We ran r2SCAN+rVV10 on the band of the antisymmetric C-H stretch of CH3 bonded to Si (6 modes per cell) at the reacting site after the step Si-H* + SiMe3(NMe2) → Si-SiMe3* + HNMe2 on H/Si(111) at 1 ML coverage (one H atop each surface Si) (1.2 nm² surface cell) (remark: the product may have lower forms) and found that its harmonic wavenumber (intensity-weighted mean) is 3096 cm-1, its anharmonic wavenumber (Morse estimate) is 2967 cm-1 and its harmonic wavenumber with D in place of H is 2289 cm-1.
We ran r2SCAN+rVV10 on the band of the symmetric Si-O stretch of OH bonded to Si (mixed with the Si-O stretch of OH bonded to Si; motion of the slab's own bonds; one mode per cell) on amorphous SiO2 surface with 4.1 OH groups per nm² (1.5 nm² surface cell) (remark: such values missed their lab check in r2SCAN+rVV10; one small patch, and a learned potential made the glass) and found that its harmonic wavenumber is 904 cm-1.